Calculated properties

r2SCAN+rVV10 gives layered hexagonal (held flat) AlN with Be on 25% of the cation sites and Ge on 25% of the cation sites (stress-free, one quasi-random Al24Be12Ge12N48 cell) an effective CN of Al of 4.1, a mean Al bond length of 1.904 Å, an effective CN of Be of 3.1, a mean Be bond length of 1.743 Å, an effective CN of Ge of 3.9 and a mean Ge bond length of 1.878 Å.

r2SCAN+rVV10 gives AlN in the flat-layer P6_3/mmc-type hexagonal structure (planarity imposed), with Ca on 16.7% and Si on 16.7% of cation sites (wz (0001) in-plane lattice, ε∥ = -1%, 1 SQS, Al32Ca8Si8N48) an effective CN of Al of 3.5, a mean Al bond length of 1.835 Å, an effective CN of Ca of 4.3, a mean Ca bond length of 2.223 Å, an effective CN of Si of 3.7 and a mean Si bond length of 1.728 Å.

r2SCAN+rVV10 predicts that rock salt Al0.75Sc0.25N with Zn on 8.33% of the cation sites and Ti on 8.33% of the cation sites (stress-free, one quasi-random Al28Sc12Ti4Zn4N48 cell) has an effective CN of Al of 5.8, a mean Al bond length of 2.061 Å, an effective CN of Sc of 5.9, a mean Sc bond length of 2.162 Å, an effective CN of Zn of 5.8 and a mean Zn bond length of 2.172 Å.

r2SCAN+rVV10 predicts that antipolar orthorhombic Pbca HfO2 with cation fractions of 9.38% aluminum and 9.38% vanadium (fully relaxed, single Hf26Al3V3O64 SQS) has an effective CN of Al of 5.0, a mean Al bond length of 1.920 Å, an effective CN of Hf of 6.7, a mean Hf bond length of 2.124 Å, an effective CN of V of 4.3 and a mean V bond length of 1.820 Å.

r2SCAN+rVV10 gives rock salt-type AlN:In,La (8.33% In, 8.33% La, relative to all cations) (fully relaxed, single Al40In4La4N48 SQS) an effective CN of Al of 5.1, a mean Al bond length of 2.021 Å, an effective CN of La of 5.8, a mean La bond length of 2.397 Å, an effective CN of In of 5.6 and a mean In bond length of 2.234 Å.

r2SCAN+rVV10 gives P42/nmc tetragonal Hf0.5Zr0.5O2:(Al,F), Al on 6.25% of cation sites, F on 3.12% of anion sites (fully relaxed, single Hf15Zr15Al2O62F2 SQS) an effective CN of Al of 4.6, a mean Al bond length of 1.860 Å, an effective CN of Hf of 6.5, a mean Hf bond length of 2.129 Å, an effective CN of Zr of 6.5 and a mean Zr bond length of 2.139 Å.